rVV10 run on Mo3CrO12 [Pm], -1% axial strain in the [010] direction (remark: doubtful: the k-points may have missed a band edge, or a crossing of bands) finished: mean electron effective mass = 1.77 electron masses